Computed values

1. Ba3BeS4 in I-43m: r2SCAN meta-GGA enthalpy of formation -1.89 eV per atom
2. ZnMnGe in P-62m: r2SCAN meta-GGA enthalpy of formation 0.01 eV per atom
3. FeCdO3 in R3: r2SCAN meta-GGA maximum on-site magnetic moment 3.75 μB, magnetic polarization J 0.21 T, energy advantage of parallel spin alignment over the best alternative arrangement -49 meV per magnetic atom
4. BaSrZr2O6 in I-42m: HSE06 hybrid DFT clamped-ion dielectric permittivity ε(∞) 4.14, lowest zone-centre optical mode frequency -49 cm^-1, highest Γ-point phonon frequency including LO–TO splitting 806 cm^-1
5. WMn2O6 in P6322: r2SCAN+U+rVV10 computed band gap 2.03 eV
6. rhombohedral Co17Y2: r2SCAN meta-GGA ρ_calc 8.21 g/cc, E_compound − E_competing phases -15 meV atom⁻¹, crystal binding energy relative to isolated atoms 4.73 eV per atom, DOS at the Fermi level 0.89 per eV per atom; vs experiment: Co17Y2 (Th2Ni17 type, P63/mmc): density = 8.003 g/cm³ (X-ray density)
7. Bi2SnCrCs in Pm: r2SCAN meta-GGA enthalpy of formation -0.12 eV per atom
8. VPa2N3 in Immm: r2SCAN meta-GGA net magnetic moment μ 0.00 μ_B/atom
9. IrLuSe3 in R-3: r2SCAN meta-GGA net magnetic moment μ 0.00 μ_B/atom
10. SnFeY2O7 in Imma: r2SCAN+U ρ_calc 5.79 g/cc, E_compound − E_competing phases 34 meV atom⁻¹, DOS at the Fermi level 0.15 per eV per atom
11. rubidium hydride in Cmcm: r2SCAN+rVV10 enthalpy of formation -0.25 eV per atom; vs experiment: RbH (rock-salt, Fm-3m): formation enthalpy = -12 kcal/mol (298 K)
12. TiTa2NbS2 in P4mm: r2SCAN+rVV10 ρ_calc 9.31 g/cc, E_compound − E_competing phases 39 meV atom⁻¹, crystal binding energy relative to isolated atoms 6.68 eV per atom, DOS at the Fermi level 0.39 per eV per atom
13. Pt3Ni2La in P6/mmm: DFT (PBE) net magnetic moment μ 0.00 μ_B/atom
14. Ag3CsO4 in P4/mmm, nonmagnetic calculation: r2SCAN meta-GGA mean atomic volume 20.0 Å^3/atom
15. BeSrN3 in P4/mbm: DFT (PBE) ρ_calc 3.43 g/cc, crystal binding energy relative to isolated atoms 4.87 eV per atom, DOS at the Fermi level 0.31 per eV per atom
16. PaYBr8 in I-4: r2SCAN+rVV10 enthalpy of formation -1.76 eV per atom